{"compound": "K1 Na1 O3 Te1", "space_group": "#161", "method": "r2SCAN+rVV10", "magnetic moment per atom [Bohr magnetons per atom]": 0.00}
{"compound": "N4 Sr1 Ta2", "space_group": "#63", "method": "r2SCAN", "magnetic moment per atom [Bohr magnetons per atom]": 0.00}